Computed values

the reaction H2O2* + O* → OOH* + OH* on Mo(110) precovered with 10.7 O per nm², 1.12 nm² cell | rev-vdW-DF2 (remark: this method missed its lab check on clean surfaces' barriers; a bond is so stretched that an adsorbate may be little more than its pieces; a pose with a barely broken bond is lower; includes a transfer of charge that depends on the cell, and is probably overstated; an adsorbed state may be short-lived; the layer has a lower arrangement that the search missed; the layer rearranges into a higher form than its reference, and a lower one may exist; only an estimate, as no saddle converged) | E_a,rev (from separately adsorbed products) 1.17 eV
gaseous Ti(GeH2F)F3 | ωB97X-D3(BJ) | total dipole moment 3.16 D